## ScGe2TaO8 (space group I-4m2), electrons
r²SCAN + SOC results
Seebeck coefficient at 900 K (doping 1e+18 per cm³): -780 μV/K
Seebeck coefficient at 900 K (doping 1e+19 per cm³): -582 μV/K
Seebeck coefficient at 900 K (doping 1e+20 per cm³): -384 μV/K
Seebeck coefficient at 900 K (doping 1e+21 per cm³): -189 μV/K

## β-Ge₃N₄ (space group P6₃/m, No. 176), conduction electrons
r²SCAN + SOC results
Seebeck coefficient at 900 K (doping 1e+18 per cm³): -465 μV/K
Seebeck coefficient at 900 K (doping 1e+19 per cm³): -271 μV/K
Seebeck coefficient at 900 K (doping 1e+20 per cm³): -107 μV/K

## Mg₂TiRh₅B₂ (space group P4/mbm, No. 127), holes
HSE06 + SOC results
Seebeck coefficient at 900 K (doping 1e+18 per cm³): 7 μV/K
Seebeck coefficient at 900 K (doping 1e+19 per cm³): 7 μV/K
Seebeck coefficient at 900 K (doping 1e+20 per cm³): 6 μV/K
Seebeck coefficient at 900 K (doping 1e+21 per cm³): 4 μV/K

## PtP2O6 (space group Pmna), holes
HSE06 + SOC results
remark: The holes are so heavy that they may hop rather than move in bands, which the calculation assumes
Seebeck coefficient at 900 K (doping 1e+18 per cm³): 828 μV/K
Seebeck coefficient at 900 K (doping 1e+19 per cm³): 630 μV/K
Seebeck coefficient at 900 K (doping 1e+20 per cm³): 431 μV/K
Seebeck coefficient at 900 K (doping 1e+21 per cm³): 231 μV/K